Formula	Case	Method	Remark	Result
the aqueous cleavage of the Ge-Ge bond of Ge(GeH3)(OH)2-GeH3 (a cluster model of germanium) by water	6 further explicit waters, in pure water, direct path with no adduct	PBE0-D3(BJ)/SMD//B3LYP-D4	this method missed its lab check; ωB97M-V's barriers for Ge and SiGe are far above those from measured etch rates	activation free energy at 25 °C (largest rise from the reactants or any earlier minimum) 122.9 kJ mol⁻¹; per-bond log10 TST rate (rate in s⁻¹) in water alone at T = 25 °C -8.7
the aqueous cleavage of the Si-C bond of SiF3-CH2OH (a cluster model of a low-k film, as made or after a plasma) by OH⁻	3 further explicit waters, etchant at 1 mol/L, associative path	LC-ωPBE-D3(BJ)/SMD//B3LYP-D4	this method missed its lab check	activation free energy at 25 °C (largest rise from the reactants or any earlier minimum) 138.4 kJ mol⁻¹; log10 of the Eyring rate constant per bond (s⁻¹) at 25 °C and 1 M etchant -11.4
the aqueous cleavage of the Si-O bond of SiF3-OSiH3 (a cluster model of SiO2) by H3PO4	1 further explicit water, etchant at 1 mol/L, associative path	ωB97M-V/SMD//B3LYP-D4	this method missed its lab check	activation free energy at 25 °C (largest rise from the reactants or any earlier minimum) 54.4 kJ mol⁻¹; log10 of the Eyring rate constant per bond (s⁻¹) at 25 °C and 1 M etchant 3.3; log_10 of the per-bond second-order Eyring rate constant (M⁻¹ s⁻¹) at 25 °C in the dilute limit 3.3
H3O⁺-assisted In–As bond oxidation by H2O2 in aqueous solution for the In(OH)2(H2O)-AsH2 cluster model of InAs	3 more explicit waters, c(etchant) = 1 mol/L, etchant preassembled, oxidation in multiple steps	ωB97M-V/SMD//B3LYP-D4	this method missed its lab check; B3LYP-D4 and ωB97M-V disagree, so the saddle may be misplaced; probably too high, as this functional overestimates saddles with a long O-O bond; the metal has fewer neighbors than in many solids, so may react far more easily than its film; the metal may hold too few waters; ωB97M-V's barriers on metals are below measured ones	activation free energy at 25 °C (largest rise from the reactants or any earlier minimum) 109.8 kJ mol⁻¹; decadic logarithm of the Eyring–Polanyi rate per bond in s⁻¹ at 25 °C with the pre-formed etchant complex at 1 mol dm⁻³ -6.4
oxidation of the Si-Si bond of SiH2-Si by H2O2 with F⁻ in water, on an edge of a ten-atom silicon cage capped with H as on a (100) face (cluster model)	3 more explicit waters, c(etchant) = 1 mol/L, etchant preassembled, oxidation in multiple steps	PBE0-D3(BJ)/SMD//B3LYP-D4	this method missed its lab check	activation free energy at 25 °C (largest rise from the reactants or any earlier minimum) 92.2 kJ mol⁻¹; decadic logarithm of the Eyring–Polanyi rate per bond in s⁻¹ at 25 °C with the pre-formed etchant complex at 1 mol dm⁻³ -3.4
aqueous cleavage of the Si-O bond of Si(OH)-O at a bridgehead of the cage Si(OSiH2O)3SiH (a cluster model of SiO2) by water (helped by H3PO4)	explicit solvation by 3 further H2O, 1 mol dm⁻³ etchant, by an associative mechanism	r²SCAN-D4/SMD//B3LYP-D4	this method missed its lab check	activation free energy at 25 °C (largest rise from the reactants or any earlier minimum) 75.1 kJ mol⁻¹; log10 of the Eyring rate constant per bond (s⁻¹) at 25 °C and 1 M etchant -0.4
Ge–O bond cleavage in Ge(OH)-OGeOH (a cluster model of GeO) by HF2⁻ in aqueous solution	explicit solvation by 3 further H2O, 1 mol dm⁻³ etchant, by an associative mechanism	ωB97M-V/SMD//B3LYP-D4	this method missed its lab check	overall free-energy barrier ΔG‡ (25 °C, largest climb from the reactants or any earlier minimum, even an off-pathway one) 55.5 kJ mol⁻¹; log10 of the Eyring rate constant per bond (s⁻¹) at 25 °C and 1 M etchant 3.1; log_10 of the per-bond second-order Eyring rate constant (M⁻¹ s⁻¹) at 25 °C in the dilute limit 7.3
the aqueous cleavage of the Si-F bond of Si(OH)3-F by acid hydrolysis with H3O⁺	6 further explicit waters, etchant at 1 mol/L, associative path	PBE0-D3(BJ)/SMD//B3LYP-D4	this method missed its lab check; probably too high, as the hydronium must stay beside the bond	activation free energy at 25 °C (largest rise from the reactants or any earlier minimum) 72.6 kJ mol⁻¹; log10 of the Eyring rate constant per bond (s⁻¹) at 25 °C and 1 M etchant 0.1
Sn–O bond cleavage in SnF3-OSn(OH)3 (a cluster model of SnO2) by H3PO4 in aqueous solution	microsolvated by 3 extra waters, 1 mol/L etchant, metal binds the entering ligand first	LC-ωPBE-D3(BJ)/SMD//B3LYP-D4	this method missed its lab check; rough, as its top isn't a saddle; the metal has fewer neighbors than in many solids, so may react far more easily than its film; the metal may hold too few waters; ωB97M-V's barriers on metals are below measured ones; forms with a further bridge, which can be much lower, were left out	activation free energy at 25 °C (largest rise from the reactants or any earlier minimum) 71.3 kJ mol⁻¹; log10 of the Eyring rate constant per bond (s⁻¹) at 25 °C and 1 M etchant 0.3
wet-etch step in which HCl in water breaks the Ge-O bond of Ge(OH)F2-OSiH3 (cluster model of the oxide formed on SiGe)	extra explicit H2O: 3, etchant: 1 mol/L, preassociated, mechanism: associative	ωB97M-V/SMD//B3LYP-D4	this method missed its lab check; another path, with a much lower barrier, may be taken instead	activation free energy at 25 °C (largest rise from the reactants or any earlier minimum) 33.3 kJ mol⁻¹; decadic logarithm of the Eyring–Polanyi rate per bond in s⁻¹ at 25 °C with the pre-formed etchant complex at 1 mol dm⁻³ 7.0
the aqueous oxidation of the Si-Si bond of SiH3-SiH3 (a cluster model of silicon) by HO2⁻	1 further explicit water, etchant at 1 mol/L, an alternative to the lowest path found, multistep oxidation	ωB97M-V/C-PCM//B3LYP-D4	this method missed its lab check; with so few waters the barrier may be far off	activation free energy at 25 °C (largest rise from the reactants or any earlier minimum) 36.1 kJ mol⁻¹
Si–O bond cleavage in Si(OH)2F-OSiH3 (a cluster model of SiO2) by HF in aqueous solution	explicit solvation by 6 further H2O, 1 mol dm⁻³ etchant, by an associative mechanism	ωB97M-V/SMD//B3LYP-D4	this method missed its lab check	activation free energy at 25 °C (largest rise from the reactants or any earlier minimum) 33.9 kJ mol⁻¹; log10 of the Eyring rate constant per bond (s⁻¹) at 25 °C and 1 M etchant 6.9; log_10 of the per-bond second-order Eyring rate constant (M⁻¹ s⁻¹) at 25 °C in the dilute limit 6.9
combined attack of HF and H3O⁺ on a Hf(OH)F2-OHf(OH)3 cluster representing HfO2 with Hf–O bond rupture in aqueous medium	reactants plus 3 explicit H2O, preformed etchant complex conc. 1 M, incoming group attaches to the metal first	r²SCAN-D4/SMD//B3LYP-D4	this method missed its lab check; the metal has fewer neighbors than in many solids, so may react far more easily than its film; the metal may hold too few waters; ωB97M-V's barriers on metals are below measured ones; forms with a further bridge, which can be much lower, were left out	activation free energy at 25 °C (largest rise from the reactants or any earlier minimum) 57.4 kJ mol⁻¹; decadic logarithm of the Eyring–Polanyi rate per bond in s⁻¹ at 25 °C with the pre-formed etchant complex at 1 mol dm⁻³ 2.7
combined attack of H3PO4 and H3O⁺ on a Si(OH)F2-OSiH3 cluster representing SiO2 with Si–O bond rupture in aqueous medium	extra explicit H2O: 3, etchant: 1 mol/L, preassociated, mechanism: associative	ωB97M-V/SMD//B3LYP-D4	this method missed its lab check	activation free energy at 25 °C (largest rise from the reactants or any earlier minimum) 64.0 kJ mol⁻¹; decadic logarithm of the Eyring–Polanyi rate per bond in s⁻¹ at 25 °C with the pre-formed etchant complex at 1 mol dm⁻³ 1.6
the aqueous cleavage of the Si-N bond of Si(OH)3-NHSi(NH2)3 (a cluster model of silicon nitride) by F⁻	3 further explicit waters, etchant at 1 mol/L, associative path	PBE0-D3(BJ)/SMD//B3LYP-D4	this method missed its lab check; ωB97M-V's Si-N barriers are far below those from measured etch rates	activation free energy at 25 °C (largest rise from the reactants or any earlier minimum) 70.6 kJ mol⁻¹; log10 of the Eyring rate constant per bond (s⁻¹) at 25 °C and 1 M etchant 0.4
the aqueous cleavage of the Si-Si bond of Si(OH)3-SiH2CH3 (a cluster model of carbon-doped silicon) by water	3 further explicit waters, in pure water, associative path	PBE0-D3(BJ)/SMD//B3LYP-D4	this method missed its lab check	activation free energy at 25 °C (largest rise from the reactants or any earlier minimum) 120.2 kJ mol⁻¹; per-bond log10 TST rate (rate in s⁻¹) in water alone at T = 25 °C -8.3